Simulation summary

P63/mmc Ti(0001) on I4/mmm Tb2O2Te(103) | r2SCAN+rVV10 | shortest nearest-neighbour distance across the interface 1.95 Å | interface dipole potential 1.80 eV
PaIr3(100) [Pm-3m] on top of LaCuOS(001) [P4/nmm] | r2SCAN+rVV10 | shortest nearest-neighbour distance across the interface 2.47 Å | interface dipole potential 0.304 eV
Ru(10-11) [P63/mmc] on top of BAs(110) [F-43m] | r2SCAN+rVV10 | shortest nearest-neighbour distance across the interface 2.09 Å | interface dipole potential 0.102 eV
Ni3C(01-12) [R-3c] on top of GeO2(110) [P42/mnm], lattice match 2 | r2SCAN+rVV10 | shortest nearest-neighbour distance across the interface 1.86 Å | interface dipole potential -1.57 eV